Relaxed structures from a DFT study of an O vacancy near the interface of Al2SiO5 on GaN(0001)

They can include metastable forms and reference structures, such as a clean host or a free molecule. Learned potentials proposed many of the starting structures, and made any amorphous part.

A periodic cell (Al30Ga75H4N75O75Si15, charge +2), relaxed in r2SCAN:
274
Lattice="11.4785 0 0 -0.4415 11.47 0 0.5053 -0.5656 23.5528" pbc="T T T"
N 3.597 0.889 0.001
N 0.49 1.624 0.046
N 8.102 5.51 0.044
N 10.297 7.817 0.032
N 1.014 10.104 0.028
N 2.73 3.913 0.081
N 9.391 10.832 0.054
Ga 8.49 0.681 0.517
Ga 5.391 1.456 0.461
Ga 7.6 3.704 0.536
Ga 4.534 4.495 0.544
Ga 3.653 7.478 0.549
Ga 1.44 5.282 0.629
Ga 9.892 5.982 0.611
Ga 6.709 6.781 0.59
Ga 5.88 9.772 0.583
Ga 2.821 10.527 0.624
Ga 2.253 2.149 0.699
Ga 10.741 2.977 0.68
Ga 0.599 8.298 0.653
Ga 8.931 9.037 0.688
Ga -0.323 11.342 0.718
N 5.409 1.43 2.433
N 8.48 0.663 2.476
N 7.601 3.716 2.486
N 4.532 4.473 2.508
N 6.733 6.789 2.547
N 3.632 7.535 2.523
N 5.863 9.856 2.522
N 2.305 2.168 2.611
N 10.711 2.962 2.604
N 1.444 5.275 2.568
N 9.839 6.017 2.557
N 0.572 8.312 2.58
N 8.949 9.075 2.606
N 2.77 10.596 2.56
N -0.337 11.355 2.628
Ga 6.723 0.169 3.166
Ga 3.66 0.908 3.2
Ga 8.922 2.449 3.173
Ga 5.843 3.207 3.159
Ga 2.77 3.978 3.189
Ga 11.158 4.754 3.226
Ga 8.054 5.508 3.173
Ga 4.964 6.263 3.168
Ga 1.895 7.044 3.237
Ga 10.28 7.799 3.228
Ga 7.17 8.565 3.209
Ga 4.093 9.315 3.187
Ga 1.009 10.093 3.247
Ga 9.359 10.867 3.227
Ga 0.541 1.674 3.266
N 6.722 0.176 5.121
N 8.927 2.457 5.124
N 5.839 3.221 5.111
N 2.753 3.983 5.143
N 8.053 5.516 5.127
N 4.954 6.28 5.121
N 4.079 9.343 5.141
N 3.641 0.924 5.151
N 0.543 1.685 5.202
N 11.151 4.755 5.164
N 1.876 7.057 5.176
N 10.271 7.824 5.17
N 7.161 8.585 5.154
N 0.993 10.115 5.187
N 9.367 10.882 5.168
Ga 11.574 -0.098 5.843
Ga 8.483 0.684 5.798
Ga 5.4 1.448 5.786
Ga 2.318 2.204 5.813
Ga 10.69 2.97 5.795
Ga 7.603 3.731 5.769
Ga 4.518 4.502 5.775
Ga 1.441 5.266 5.801
Ga 9.82 6.034 5.782
Ga 6.714 6.792 5.77
Ga 3.651 7.561 5.801
Ga 0.558 8.336 5.832
Ga 8.929 9.092 5.804
Ga 5.835 9.862 5.797
Ga 2.76 10.613 5.827
N 8.487 0.695 7.748
N 5.383 1.468 7.731
N 10.692 2.98 7.745
N 7.6 3.739 7.723
N 4.505 4.515 7.727
N 1.437 5.283 7.748
N 9.826 6.048 7.725
N 6.704 6.804 7.718
N 3.647 7.575 7.746
N 11.559 -0.091 7.808
N 2.302 2.212 7.778
N 0.563 8.367 7.784
N 8.928 9.101 7.755
N 5.824 9.879 7.752
N 2.743 10.626 7.792
Ga 8.046 5.541 8.317
Ga 6.712 0.206 8.37
Ga 3.638 0.938 8.414
Ga 0.523 1.703 8.403
Ga 8.93 2.478 8.387
Ga 5.823 3.251 8.373
Ga 2.753 4.009 8.393
Ga 11.147 4.767 8.356
Ga 4.945 6.289 8.4
Ga 1.888 7.074 8.392
Ga 10.272 7.836 8.378
Ga 7.152 8.587 8.368
Ga 4.065 9.342 8.438
Ga 9.335 10.878 8.438
Ga 0.985 10.146 8.483
N 8.059 5.565 10.248
N 6.695 0.247 10.306
N 5.81 3.275 10.324
N 11.158 4.772 10.31
N 1.892 7.089 10.328
N 10.303 7.838 10.323
N 7.136 8.587 10.308
N 3.628 0.952 10.379
N 0.5 1.706 10.376
N 8.937 2.507 10.357
N 2.738 4.019 10.369
N 4.933 6.279 10.363
N 4.054 9.335 10.403
N 9.278 10.883 10.418
N 0.966 10.192 10.513
Ga 9.819 6.06 10.849
Ga 2.28 2.224 10.911
Ga 7.589 3.81 10.875
Ga 1.431 5.327 10.927
Ga 6.709 6.802 10.9
Ga 5.839 9.899 10.909
Ga 8.417 0.746 11.01
Ga 5.385 1.486 10.976
Ga 10.693 3.021 10.973
Ga 4.499 4.525 11.029
Ga 0.579 8.345 10.973
Ga 8.897 9.042 11.027
Ga 11.454 -0.049 11.055
Ga 3.641 7.55 11.108
Ga 2.803 10.644 11.114
H 9.007 8.716 12.515
O 5.977 10.273 12.645
O 7.537 3.883 12.725
O 9.775 5.699 12.702
O 6.824 6.478 12.705
O 5.412 1.86 12.846
O 2.227 2.122 12.798
O 1.182 5.53 12.813
O 0.982 8.243 12.814
O 11.003 0.411 12.898
O 8.265 1.146 12.898
O 11.106 3.183 12.891
O 4.182 4.204 12.933
O 3.575 7.152 12.9
O 3.304 10.767 12.895
Al 11.162 4.872 13.42
Al 0.579 1.775 13.507
Al 7.047 2.346 13.491
Al 8.172 5.485 13.505
Al 3.854 2.37 13.64
Al 2.111 6.764 13.747
Al 9.448 0.26 13.937
Si 6.443 10.124 14.137
O 8.121 10.149 14.074
Si 0.549 8.914 14.235
Al 6.366 7.139 14.306
Si 4.262 4.89 14.426
O 1.335 10.325 14.426
Si 2.844 10.975 14.397
O 10.493 9.018 14.521
O 8.143 7.114 14.635
O 3.428 1.084 14.825
O 5.955 8.724 14.77
O 8.671 4.528 14.906
O 5.534 5.716 14.897
Al 8.842 8.71 14.914
O 2.887 5.582 15.002
O 1.13 7.622 15.136
O 6.452 -0.18 15.155
O 0.652 1.483 15.166
O 6.823 2.679 15.151
O 4.063 3.422 15.239
O 11.209 5.25 15.19
O 9.514 0.846 15.534
O 3.54 10.339 15.806
Si 9.792 4.778 15.949
Al 0.132 6.705 16.447
Al 0.888 0.518 16.512
O 8.68 9.292 16.513
Al 5.532 -0.346 16.592
Al 3.382 2.195 16.621
Si 6.392 2.585 16.647
O 1.745 3.355 16.583
O 10.148 3.364 16.725
Al 2.759 4.828 16.785
O 0.701 10.281 16.827
O 5.163 1.502 16.895
O 9.764 6.094 16.913
Al 9.394 1.652 17.01
O 2.499 0.772 17.291
O 1.541 6.027 17.314
O 6.006 4.025 17.367
Al 2.598 10.502 17.361
O 7.621 1.832 17.507
Al 0.306 3.087 17.499
O 4.059 6.131 17.508
O 11.19 7.924 17.647
O 6.88 6.483 17.692
O 11.261 1.281 17.79
Si 5.615 5.575 17.924
Si 8.135 9.669 17.934
O 6.502 10.103 17.852
O 3.606 3.444 18.038
O 2.12 8.874 18.138
Si 0.436 9.245 18.062
Al 8.563 6.658 18.241
O 4.158 10.75 18.211
Al 2.556 7.082 18.312
O 9.226 -0.316 18.464
O 8.397 8.346 18.853
O 11.471 3.993 18.952
O 9.327 2.466 19.11
Al 10.749 0.118 19.224
O 8.997 5.212 19.221
O 11.309 10.184 19.199
Al 5.498 10.478 19.247
Al 4.799 3.507 19.309
Al 7.714 1.725 19.375
Si 9.943 3.974 19.502
O 5.288 5.221 19.513
O 6.264 2.62 19.711
O 2.163 6.869 19.93
O 7.039 0.172 20.1
O 10.752 0.858 20.901
O 5.373 9.88 20.94
O 4.566 3.088 21.11
O 10.272 3.696 21.138
O 7.936 2.115 21.244
O 6.312 7.475 21.192
O 1.857 -0.403 21.289
O 1.457 2.533 21.311
O 2.3 4.723 21.306
O 9.41 7.25 21.256
O 8.047 9.794 21.283
O 6.861 4.536 21.435
Al 5.672 5.823 21.384
O 0.338 6.035 21.421
Si 2.414 6.354 21.44
O 4.066 6.647 21.442
O 0.252 8.634 21.421
O 2.941 8.94 21.351
Si 6.453 2.991 21.457
Si 6.765 10.701 21.504
Al 0.503 4.227 21.584
Al 7.923 8.062 21.593
Al 0.907 0.941 21.74
Al 9.625 2.093 21.651
Al 4.609 8.379 21.658
Al 3.009 3.241 21.828
Si 10.888 7.299 21.831
Si 1.55 9.552 21.813
H 3.993 0.273 22.539
H 8.557 4.971 22.576
H 9.906 10.203 22.587
N 7.182 -0.388 23.222
N 6.323 2.64 23.268
N 2.339 6.504 23.346
N 9.512 1.896 23.487
N 11.712 4.144 23.498
N 5.491 5.68 23.456
N 7.74 7.99 23.515
N 4.649 8.711 23.521

A periodic cell (Al30Ga75H4N75O75Si15, charge +2), relaxed in r2SCAN:
274
Lattice="11.4785 0 0 -0.4415 11.47 0 0.5053 -0.5656 23.5528" pbc="T T T"
N 3.497 0.928 0.033
N 4.905 6.308 0.012
N 10.223 7.823 0.027
N 3.986 9.333 0.031
N 0.906 10.152 0.014
N 9.289 10.856 0.024
N 0.385 1.673 0.062
N 2.64 3.963 0.056
N 7.998 5.536 0.054
Ga 8.375 0.7 0.487
Ga 5.305 1.48 0.481
Ga 7.486 3.72 0.54
Ga 5.799 9.794 0.513
Ga 10.598 3.008 0.648
Ga 4.444 4.494 0.588
Ga 1.352 5.28 0.619
Ga 9.81 5.982 0.598
Ga 6.672 6.845 0.608
Ga 3.551 7.529 0.624
Ga 0.512 8.334 0.647
Ga 8.786 9.044 0.571
Ga 2.164 2.206 0.695
Ga 2.688 10.611 0.671
Ga 11.039 11.383 0.711
N 8.409 0.677 2.453
N 5.343 1.436 2.455
N 7.541 3.735 2.496
N 4.463 4.497 2.539
N 9.777 6.03 2.543
N 8.869 9.086 2.522
N 5.799 9.864 2.477
N 2.237 2.196 2.61
N 10.631 2.979 2.582
N 1.379 5.295 2.563
N 6.678 6.812 2.551
N 3.566 7.557 2.56
N 0.512 8.335 2.567
N 2.693 10.625 2.589
N 11.071 11.374 2.617
Ga 6.661 0.173 3.151
Ga 3.595 0.939 3.209
Ga 0.471 1.698 3.244
Ga 8.854 2.458 3.161
Ga 5.786 3.219 3.158
Ga 2.702 4 3.196
Ga 11.094 4.764 3.208
Ga 8 5.519 3.165
Ga 4.911 6.282 3.177
Ga 1.822 7.059 3.238
Ga 10.205 7.822 3.182
Ga 7.112 8.592 3.187
Ga 4.038 9.346 3.182
Ga 0.937 10.114 3.247
Ga 9.285 10.872 3.184
N 6.692 0.176 5.109
N 8.895 2.457 5.111
N 5.808 3.227 5.11
N 2.72 3.992 5.145
N 11.118 4.759 5.146
N 8.023 5.523 5.116
N 4.924 6.29 5.125
N 10.237 7.836 5.133
N 7.132 8.596 5.131
N 4.051 9.354 5.135
N 9.334 10.885 5.132
N 3.609 0.937 5.157
N 0.51 1.695 5.183
N 1.841 7.065 5.17
N 0.96 10.123 5.181
Ga 11.542 -0.089 5.816
Ga 8.458 0.685 5.777
Ga 5.377 1.452 5.776
Ga 2.284 2.212 5.806
Ga 10.658 2.975 5.776
Ga 7.578 3.734 5.752
Ga 4.49 4.507 5.768
Ga 1.408 5.273 5.784
Ga 9.794 6.044 5.754
Ga 6.692 6.801 5.752
Ga 3.62 7.57 5.79
Ga 0.526 8.343 5.813
Ga 8.901 9.102 5.775
Ga 5.811 9.866 5.785
Ga 2.733 10.621 5.815
N 8.495 0.69 7.731
N 5.396 1.461 7.725
N 10.69 2.975 7.726
N 7.606 3.733 7.704
N 4.505 4.511 7.72
N 1.435 5.281 7.724
N 9.831 6.049 7.698
N 6.711 6.803 7.696
N 3.642 7.571 7.738
N 8.931 9.106 7.722
N 5.831 9.869 7.739
N 11.568 -0.092 7.779
N 2.305 2.208 7.773
N 0.571 8.364 7.763
N 2.754 10.621 7.781
Ga 5.836 3.252 8.35
Ga 11.153 4.761 8.327
Ga 8.053 5.534 8.286
Ga 10.274 7.842 8.337
Ga 7.167 8.581 8.35
Ga 6.727 0.19 8.352
Ga 3.651 0.932 8.395
Ga 0.523 1.699 8.382
Ga 8.934 2.473 8.374
Ga 2.746 4.013 8.377
Ga 4.956 6.289 8.371
Ga 1.884 7.059 8.382
Ga 4.079 9.334 8.424
Ga 9.354 10.875 8.41
Ga 0.995 10.143 8.456
N 8.096 5.546 10.214
N 6.748 0.212 10.292
N 5.855 3.276 10.305
N 11.185 4.755 10.27
N 4.979 6.272 10.328
N 1.907 7.055 10.325
N 10.327 7.846 10.27
N 7.188 8.568 10.288
N 3.685 0.936 10.369
N 0.531 1.698 10.352
N 8.964 2.488 10.351
N 2.746 4.02 10.35
N 4.104 9.31 10.392
N 9.348 10.874 10.386
N 1.018 10.182 10.484
Ga 9.866 6.064 10.773
Ga 5.46 1.477 10.916
Ga 2.317 2.212 10.857
Ga 7.632 3.809 10.869
Ga 6.757 6.784 10.874
Ga 0.597 8.337 10.93
Ga 5.889 9.869 10.912
Ga 11.522 -0.058 11.038
Ga 8.485 0.702 10.977
Ga 10.728 3.018 10.964
Ga 4.519 4.523 10.972
Ga 1.422 5.301 10.973
Ga 8.944 9.041 11.004
Ga 3.669 7.518 11.064
Ga 2.853 10.618 11.094
H 9.132 8.833 12.508
O 9.879 5.802 12.603
O 6.272 10.177 12.631
O 2.326 2.046 12.732
O 6.951 6.435 12.67
O 5.595 1.81 12.804
O 7.692 3.848 12.753
O 4.226 4.162 12.832
O 3.636 7.043 12.842
O 0.984 8.227 12.756
O 11.172 0.358 12.924
O 8.447 1.018 12.883
O 11.181 3.175 12.855
O 1.144 5.473 12.896
O 3.433 10.617 12.872
Al 7.253 2.249 13.43
Al 0.686 1.803 13.492
Al 3.977 2.264 13.489
Al 11.059 4.845 13.548
Al 8.348 5.478 13.454
Al 2.208 6.657 13.704
Al 9.627 0.121 13.925
Si 0.675 8.895 14.191
Si 6.614 9.991 14.154
O 8.303 10.012 14.247
Al 6.454 7.023 14.28
Si 4.349 4.764 14.362
O 1.393 10.339 14.381
Si 2.949 10.879 14.363
O 9.451 4.525 14.622
O 3.602 0.99 14.721
O 8.23 6.963 14.657
O 6.051 8.604 14.744
O 10.66 8.82 14.682
O 5.594 5.617 14.823
O 4.279 3.233 15.009
O 2.962 5.393 15.025
O 1.539 7.723 15.048
O 7.438 2.421 15.123
Al 8.994 8.527 15.074
O 6.586 -0.33 15.163
O 0.916 1.792 15.173
O 9.94 0.703 15.519
O 11.466 5.533 15.541
O 3.586 10.293 15.811
Si 10 4.914 16.081
Al 3.812 2.082 16.377
Al 0.833 6.869 16.443
Al 0.955 0.801 16.537
Si 6.767 2.386 16.548
Al 5.233 10.959 16.611
O 5.451 1.387 16.733
O 8.738 8.95 16.731
Al 9.526 1.663 16.839
Al 2.738 4.793 16.829
O 10.104 3.443 16.897
O 0.718 10.532 16.862
O 9.41 6.04 16.996
O 1.401 3.785 17.097
O 2.645 0.979 17.199
O 6.544 3.827 17.171
Al 2.634 10.684 17.346
O 2.337 6.449 17.395
O 7.862 1.581 17.53
O 3.909 3.619 17.481
O 11.436 7.939 17.48
O 6.497 9.927 17.823
O 11.202 1.375 17.914
O 6.744 6.75 17.903
Al 11.58 3.222 17.951
Si 0.435 9.367 17.992
Si 8.125 9.587 18.04
O 4.205 10.807 18.16
Al 8.443 6.644 18.29
O 2.092 9.179 18.265
Al 5.373 3.941 18.454
O 8.748 11.021 18.534
Al 2.84 7.608 18.699
O 4.609 8.092 18.938
Si 5.722 6.85 19.098
O 8.34 8.332 19.142
Al 5.334 10.016 19.195
O 11.154 10.107 19.164
Al 10.656 0.072 19.292
O 4.921 5.46 19.256
Al 7.455 1.658 19.383
O 11.215 4.103 19.404
O 8.715 5.297 19.413
O 9.058 2.555 19.506
O 6.067 2.726 19.552
Si 9.612 4.077 19.811
O 6.803 0.018 20.003
O 2.077 7.048 20.097
O 6.487 7.079 20.623
O 10.569 0.907 20.91
O 5.461 9.602 20.991
Al 8.001 8.104 21.076
O 2.426 4.717 21.241
O 9.438 7.168 21.232
O 2.811 9.313 21.244
O 1.52 -0.33 21.254
O 7.536 1.921 21.304
O 1.328 2.592 21.288
O 8.044 9.868 21.253
O 4.487 2.388 21.389
O 9.96 3.804 21.42
O 6.393 4.413 21.388
O 0.181 8.628 21.422
Si 6.079 2.833 21.462
Al 0.366 4.194 21.515
O 0.378 6.01 21.48
Si 2.346 6.316 21.502
O 4.059 6.828 21.503
Si 6.691 10.693 21.455
Al 9.306 2.104 21.561
Al 5.567 5.865 21.699
Al 0.692 1.045 21.776
Al 2.996 3.159 21.768
Si 10.884 7.271 21.846
Al 4.244 8.59 21.781
Si 1.365 9.673 21.804
H 3.94 0.376 22.566
H 8.511 4.997 22.587
H 9.801 10.261 22.555
N 7.068 -0.398 23.19
N 7.593 7.988 23.319
N 9.367 1.904 23.436
N 6.229 2.676 23.381
N 2.28 6.525 23.357
N 11.634 4.16 23.48

A periodic cell (Al30Ga75H4N75O75Si15), relaxed in r2SCAN:
274
Lattice="11.4785 0 0 -0.4415 11.47 0 0.5053 -0.5656 23.5528" pbc="T T T"
N 3.59 0.949 0.021
N 7.24 8.591 0.038
N 1.007 10.157 0.041
N 0.477 1.68 0.063
N 2.698 3.986 0.092
N 8.078 5.561 0.071
N 10.295 7.859 0.071
N 9.388 10.874 0.07
Ga 5.402 1.507 0.449
Ga 8.459 0.729 0.465
Ga 7.578 3.739 0.537
Ga 4.508 4.542 0.586
Ga 1.425 5.318 0.647
Ga 9.875 6.016 0.617
Ga 6.683 6.822 0.621
Ga 3.629 7.555 0.572
Ga 5.885 9.858 0.564
Ga 2.812 10.6 0.624
Ga 2.25 2.217 0.692
Ga 10.694 3.015 0.658
Ga 0.592 8.354 0.672
Ga 8.936 9.085 0.719
Ga -0.331 11.396 0.716
N 8.473 0.695 2.46
N 5.404 1.452 2.452
N 7.604 3.749 2.51
N 5.858 9.89 2.528
N 2.297 2.205 2.616
N 10.695 2.99 2.599
N 4.512 4.512 2.558
N 1.431 5.309 2.594
N 9.828 6.049 2.572
N 6.723 6.815 2.581
N 3.617 7.579 2.553
N 0.565 8.348 2.6
N 8.948 9.107 2.635
N 2.759 10.635 2.571
N -0.343 11.389 2.634
Ga 5.837 3.235 3.149
Ga 6.72 0.2 3.161
Ga 3.656 0.944 3.196
Ga 8.912 2.473 3.166
Ga 2.755 4.009 3.201
Ga 11.145 4.777 3.22
Ga 8.046 5.531 3.182
Ga 4.949 6.298 3.18
Ga 1.885 7.076 3.247
Ga 10.275 7.826 3.235
Ga 7.16 8.597 3.205
Ga 4.089 9.357 3.184
Ga 1.004 10.129 3.247
Ga 9.349 10.907 3.218
Ga 0.533 1.71 3.252
N 6.723 0.189 5.126
N 8.926 2.466 5.126
N 5.836 3.234 5.115
N 8.049 5.529 5.141
N 4.949 6.296 5.137
N 4.076 9.359 5.146
N 3.636 0.939 5.155
N 0.541 1.7 5.197
N 2.745 3.995 5.158
N 11.145 4.765 5.164
N 1.871 7.069 5.188
N 10.269 7.834 5.181
N 7.159 8.597 5.157
N 0.99 10.128 5.191
N 9.365 10.895 5.166
Ga 11.572 -0.084 5.831
Ga 8.484 0.694 5.792
Ga 5.397 1.461 5.778
Ga 2.314 2.214 5.812
Ga 10.687 2.981 5.786
Ga 7.599 3.739 5.762
Ga 4.514 4.513 5.771
Ga 1.434 5.276 5.8
Ga 9.818 6.041 5.779
Ga 6.711 6.804 5.772
Ga 3.647 7.574 5.8
Ga 0.556 8.347 5.832
Ga 8.925 9.105 5.796
Ga 5.835 9.873 5.789
Ga 2.76 10.626 5.821
N 8.495 0.687 7.742
N 5.383 1.461 7.726
N 10.695 2.976 7.737
N 7.6 3.732 7.717
N 4.504 4.511 7.724
N 1.436 5.275 7.747
N 9.83 6.037 7.722
N 6.704 6.799 7.723
N 3.645 7.564 7.744
N 5.828 9.87 7.743
N 11.565 -0.096 7.795
N 2.305 2.204 7.781
N 0.566 8.357 7.783
N 8.929 9.094 7.75
N 2.748 10.615 7.786
Ga 6.716 0.195 8.349
Ga 8.05 5.532 8.309
Ga 3.641 0.922 8.41
Ga 0.522 1.696 8.393
Ga 8.934 2.473 8.373
Ga 5.821 3.248 8.362
Ga 2.754 4.004 8.393
Ga 11.151 4.758 8.359
Ga 4.943 6.28 8.403
Ga 1.89 7.058 8.392
Ga 10.271 7.823 8.365
Ga 7.153 8.581 8.369
Ga 4.073 9.327 8.427
Ga 9.347 10.867 8.426
Ga 0.988 10.137 8.471
N 8.069 5.541 10.236
N 6.708 0.22 10.274
N 8.945 2.485 10.335
N 5.81 3.26 10.309
N 11.166 4.749 10.31
N 1.895 7.051 10.325
N 10.302 7.806 10.301
N 7.14 8.567 10.312
N 3.635 0.911 10.379
N 0.5 1.685 10.357
N 2.74 4 10.363
N 4.934 6.254 10.362
N 4.072 9.294 10.377
N 9.305 10.852 10.405
N 0.973 10.163 10.486
Ga 5.4 1.461 10.938
Ga 2.284 2.2 10.888
Ga 7.593 3.787 10.853
Ga 9.827 6.033 10.853
Ga 6.713 6.773 10.892
Ga 0.576 8.315 10.946
Ga 5.84 9.881 10.916
Ga 11.482 -0.071 11.05
Ga 8.437 0.709 10.966
Ga 10.696 2.998 10.976
Ga 1.433 5.296 10.958
Ga 8.909 9.013 11.01
Ga 4.498 4.502 11.05
Ga 3.637 7.521 11.117
Ga 2.809 10.584 11.102
H 9.037 8.659 12.49
O 5.991 10.347 12.631
O 2.226 2.082 12.749
O 7.56 3.815 12.702
O 9.787 5.66 12.698
O 6.831 6.389 12.676
O 8.341 1.073 12.836
O 5.449 1.802 12.797
O 0.932 8.156 12.758
O 11.079 0.358 12.904
O 11.097 3.14 12.883
O 4.156 4.143 12.92
O 1.189 5.439 12.86
O 3.562 7.072 12.895
O 3.286 10.399 12.863
Al 7.103 2.248 13.417
Al 0.61 1.761 13.518
Al 11.14 4.817 13.475
Al 8.185 5.412 13.503
Al 3.861 2.219 13.605
Al 2.152 6.64 13.796
Al 9.496 0.167 13.887
O 8.132 10.074 14.018
Si 6.444 10.061 14.115
Si 0.536 8.802 14.187
Al 6.345 7.02 14.285
O 1.305 10.199 14.418
Si 2.854 10.77 14.354
Si 4.28 4.733 14.455
O 10.482 8.851 14.505
O 3.454 0.864 14.625
O 8.122 7.01 14.615
O 5.937 8.626 14.631
O 5.559 5.574 14.848
O 8.744 4.445 14.868
Al 8.818 8.61 14.857
O 7.075 2.359 15.091
O 4.089 3.222 15.146
O 2.949 5.49 15.099
O 1.152 7.527 15.089
O 6.485 -0.318 15.207
O 0.782 1.702 15.193
O 11.195 5.218 15.248
O 9.715 0.739 15.465
O 3.53 10.235 15.799
Si 9.764 4.721 16.01
Al 11.549 6.732 16.424
O 8.592 9.196 16.432
Al 1.065 0.793 16.572
Si 6.665 2.417 16.595
Al 5.608 -0.383 16.684
Al 3.611 2.394 16.779
O 10.122 3.339 16.83
O 5.297 1.488 16.889
Al 2.781 5.029 16.95
O 9.699 6.086 16.928
O 0.726 10.541 16.86
Al 9.49 1.345 17.017
O 1.811 3.459 16.956
O 6.6 3.887 17.197
O 2.703 0.921 17.294
Al 2.629 10.565 17.339
O 1.436 6.131 17.404
O 11.132 8.114 17.423
O 7.782 1.616 17.549
Al 0.253 3.219 17.672
O 4.017 3.909 17.747
O 3.871 6.661 17.68
O 6.722 6.712 17.687
O 6.553 10.117 17.831
O 11.329 1.377 17.882
Si 8.165 9.686 17.856
Si 0.356 9.403 17.977
O 9.404 -0.303 18.199
Al 8.436 6.712 18.197
O 1.988 9.019 18.173
O 4.193 10.59 18.172
Al 2.356 7.288 18.42
Si 5.333 7.011 18.486
Al 5.577 4.163 18.575
O 8.442 8.41 18.833
Al 5.334 9.546 19.021
O 11.36 4.139 19.098
O 11.234 10.184 19.221
Al 10.749 0.152 19.263
O 8.855 5.314 19.262
Al 7.585 1.834 19.42
O 9.237 2.567 19.404
O 5.351 5.67 19.537
O 6.212 2.898 19.63
Si 9.819 4.109 19.631
O 2.07 7.014 20.05
O 7.395 0.235 20.102
O 5.458 9.908 20.833
O 10.699 0.924 20.907
O 1.734 -0.346 21.295
O 1.441 2.594 21.319
O 10.195 3.842 21.262
O 2.37 4.754 21.307
O 9.421 7.248 21.308
O 6.325 7.544 21.328
O 8.112 9.777 21.347
O 7.73 2.241 21.356
O 4.633 2.649 21.414
O 2.976 9.153 21.355
Si 6.834 10.74 21.375
Al 9.471 2.183 21.54
Si 6.255 3.027 21.508
O 6.652 4.581 21.51
Al 5.607 5.939 21.462
O 0.368 6.055 21.502
Si 2.383 6.384 21.498
O 4.018 6.784 21.507
O 0.264 8.655 21.459
Al 0.502 4.244 21.599
Al 7.949 8.082 21.689
Al 4.606 8.511 21.68
Al 0.838 1.02 21.761
Al 3.078 3.23 21.797
Si 1.535 9.629 21.817
Si 10.902 7.327 21.873
H 4.024 0.373 22.555
H 8.541 5.015 22.603
H 9.896 10.222 22.604
N 7.177 -0.362 23.179
N 9.484 1.942 23.433
N 6.315 2.725 23.422
N 2.321 6.548 23.389
N 11.702 4.186 23.526
N 5.449 5.751 23.532
N 4.638 8.786 23.549
